DD-PBE0 on HSE06 geometries predicts that Ag on Si's site next to interstitial H in diamond cubic Si (Fd-3m) (charge 0, spin 1, about C3v symmetry, nucleus: Si with 4 Si at 2.35 to 2.36 Å, 5.8 Å from the atom with the most spin, mean of 6 alike) (remark: not fully relaxed; the isotropic part lacks core polarization) has a ²⁹Si isotropic hyperfine coupling constant of -3.92 MHz and a ²⁹Si anisotropic hyperfine parameter b (with A∥ = a + 2b) of -1.07 MHz.

HSE predicts that B on Si's site next to Si on N's site in β-Si3N4 (P63/m) (charge +1, spin 1/2, on the N site with 3 Si at a mean 1.73 Å, about C1 symmetry, nucleus: Si with 3 N at 1.71 to 1.72 Å and 1 Si at 2.21 Å, 2.21 Å from the atom with the most spin) (remark: the isotropic part lacks core polarization) has a ²⁹Si isotropic hyperfine coupling constant of -25.5 MHz and a ²⁹Si anisotropic hyperfine parameter b (with A∥ = a + 2b) of -4.39 MHz.

r2SCAN on HSE06 geometries gives Mn on Si's site in 3C-SiC (F-43m) (3C polytype, charge 0, spin 3/2, about Cs symmetry, nucleus: Si with 4 C at 1.88 to 1.89 Å, 3.09 Å from the atom with the most spin, mean of 2 alike, the higher in isotropic coupling's size of 2 such) (remark: the isotropic part lacks core polarization) a ²⁹Si isotropic hyperfine coupling constant of -12.6 MHz and a ²⁹Si anisotropic hyperfine parameter b (with A∥ = a + 2b) of -0.83 MHz.